First-principles data

Q: What does r2SCAN give for CaMgMnN2 in P-3m1?
A: The calculated band gap is 0.6 eV.

Q: What does r2SCAN give for MnFeHfN3 in Pc?
A: The volume is 12 Å³/atom.

Task: estimate the PET-OMat, harmonic, on a structure that the potential relaxed and DFT didn't result for Sc5Ge2 in Ibam.
Answer: lowest optical phonon at Γ (negative if imaginary) by a learned potential -76 cm⁻¹, highest phonon at Γ without the LO shift by a learned potential 304 cm⁻¹, lowest phonon among the waves that double the cell (negative if imaginary) by a learned potential -95 cm⁻¹, most imaginary phonon (negative, or 0 if there is none) by a learned potential -95 cm⁻¹ and top of the phonon spectrum by a learned potential 304 cm⁻¹

Q: What does r2SCAN give for W3MnSi8 in P4/mmm?
A: The bulk modulus is 219 GPa.